Simulation summary

Crystal  Symmetry  Functional  Result
rhombohedral BiSc2Se  R3m, rhombohedral  r2SCAN meta-GGA  absorption of a small sphere in water (400 to 700 nm) 16 μm²/μm³; absorption of a small sphere in water (700 to 1350 nm) 5.1 μm²/μm³
SbP3O9  Cc  r2SCAN meta-GGA  bulk over shear modulus 2.06; longitudinal sound speed 4.84 km/s; transverse sound speed 2.63 km/s; mean sound speed 2.93 km/s; Debye temperature 355 K; minimum lattice thermal conductivity 0.93 W/(m K)